| formula | space group | system | method | remark | result | experimental value |
|---|---|---|---|---|---|---|
| ZnHgCd$_{2}$Te$_{4}$ | Pm | - | AM05 | doubtful: it includes the strain energy of another functional's geometry | enthalpy of formation -0.3 eV/atom | - |
| Fe$_{5}$Zr | F$\bar{4}$3m | - | DFT-PBEsol | - | mean atomic volume 13 Å3/atom | - |
| LiBSiS4 | I-4 | - | PET-OMAD-S (machine-learned potential) | - | elastic stiffness constant C$_{44}$ 30.83 GPa; ν$_{H}$ 0.291; isotropic aggregate V$_{P}$ 5.736 km s⁻¹; transverse sound velocity v$_{t}$ of the polycrystalline aggregate 3.115 km s⁻¹; Debye temperature from elastic constants 394.5 K | - |
| ZrCrCN | R3m | - | rSCAN | not the ground state | calculated E$_{g}$ 0.0 eV | - |
| Zr2PtAl3 | Cmmm | - | DFT (r2SCAN) | - | lowest optical-branch frequency at the BZ center (negative for an imaginary mode) 92.49 cm^-1 | - |
| As$_{2}$OSe$_{2}$ | P2$_{1}$ | - | HSE06+D3(BJ) | - | hole conductivity effective mass (directional harmonic mean) 0.206 mₑ; isotropic shear modulus μ (Hill approximation) 18.30 GPa; Hill-averaged Young's modulus 43.91 GPa; frequency of the highest optical mode at Γ in the computed cell 768.2 cm^-1; ν$_{H}$ 0.199 | - |
| Zr$_{5}$NbC$_{6}$ | P$\bar{3}$m1 | - | DFT (r2SCAN) | - | ρ 6.749 g/cm³; average nearest-neighbor distance ⟨d$_{NN}$⟩ 2.322 Å; a 3.301 Å; cell length c 16.19 Å; average Zr-site bond length (6 nearest neighbors) 2.347 Å | - |
| LaMo2Si2C | P4/mmm | +2.4% uniaxial strain along [110] | vdW-DF-cx | - | mean atomic volume 16 Å3/atom | - |
| In7P6As | R3m | - | hybrid DFT (HSE06) | - | calculated E$_{g}$ 1.1 eV | - |
| CuBa$_{2}$O$_{3}$ | Immm | ε_[001] = -0.5%, uniaxial | DFT-PBEsol | without LO-TO splitting | ω$_{max}$(Γ) 480 cm^-1 | - |
| HfY$_{3}$N$_{4}$ | Cmmm | - | WC | - | density of electronic states g(E) within roughly 0.2 eV on either side of the Fermi level 0.140 states/eV per atom | - |
| AlZr$_{4}$Sc | Cmmm | - | hybrid DFT (HSE06) | - | density of electronic states g(E) within roughly 0.2 eV on either side of the Fermi level 0.756 states/eV per atom | - |
| InHg$_{2}$CuTe$_{4}$ | Cm | +3.6% biaxial strain parallel to (010), zero out-of-plane strain | DFT (r2SCAN) | without LO-TO splitting | ω$_{max}$(Γ) 151 cm^-1 | - |
| ordered Si$_{0.5}$Ge$_{0.5}$ | P4$_{3}$22 | ε_[001] = +1.2%, uniaxial | HSEsol | - | calculated direct gap E$_{g}$,dir 0.943 eV | - |
| Au | - | ε_[111] = +0.75%, uniaxial | WC | doubtful: the k-mesh, or the interpolation on it, may be too coarse | strain energy per atom 0.012 meV per atom; stress along the uniaxial loading direction (positive for tension) 0.462 GPa | - |
| CuAg$_{2}$AsS$_{4}$ | I$\bar{4}$ | - | HSE12 | - | effective mass of electrons 0.22 mₑ | - |
| Ge$_{2}$Bi$_{2}$S$_{2}$Te$_{3}$ | R3m | - | rVV10 | - | enthalpy of formation -0.2 eV/atom | - |
| Hg$_{7}$Se$_{6}$Te | R3m | under 0.5 GPa pressure | DFT (r2SCAN) | - | a 4.398 Å; cell length c 75.42 Å; ρ 7.910 g/cm³; average nearest-neighbor distance ⟨d$_{NN}$⟩ 2.676 Å; minimum first-shell coordination distance d$_{min}$ of Hg 2.641 Å; first-shell Hg bond distance (max.) 2.829 Å | - |
| ordered GaAs$_{0.5}$Sb$_{0.5}$ | Cm | - | r2SCANh | - | calculated E$_{g}$ 0.8 eV | GaAs0.5Sb0.5 (alloy, F-43m): band gap 0.81 eV |
| Mg$_{4}$PAsI$_{2}$ | P2/m | - | DFT-PBEsol | - | ρ 3.981 g/cm³; average nearest-neighbor distance ⟨d$_{NN}$⟩ 2.746 Å; a 6.966 Å; unit-cell parameter b 4.024 Å; cell length c 7.184 Å; lattice angle β of the conventional cell 108.8 deg | - |
| SnGe2Sb2Te6 | R3m | at 4 GPa | r2SCAN+rVV10 | - | lowest optical-branch frequency at the BZ center (negative for an imaginary mode) 34.25 cm^-1 | - |
| PtCuF$_{6}$ | R$\bar{3}$ | +2% uniaxial deformation along [0001], cell otherwise fixed | DFT (r2SCAN) | - | lowest optical-branch frequency at the BZ center (negative for an imaginary mode) -1100 cm^-1 | - |
| ordered Hf$_{0.5}$Ti$_{0.5}$Au | P4mm | ε$_{biax}$ = -2.25% in the (001) plane | optPBE-vdW | - | lowest optical-branch frequency at the BZ center (negative for an imaginary mode) 94.93 cm^-1 | - |
| ordered AgIn$_{0.5}$Ga$_{0.5}$ | P4/mmm | lattice parameters set to Mg$_{2}$InGa values | DFT (LDA) | doubtful | average Fermi velocity 10.04 10⁵ m/s | - |